PBEsol on HSE06 geometries run on monoclinic HfO2 in #14, Li interstitial paired with Hf-site Lu, q = +1, S = 1/2, approximately C1 symmetry finished: summed spin population Σρ(Hf) = -0.04 electrons, summed spin population Σρ(Li) = 0.00 electrons, summed spin population Σρ(Lu) = 0.01 electrons, summed spin population Σρ(O) = 1.03 electrons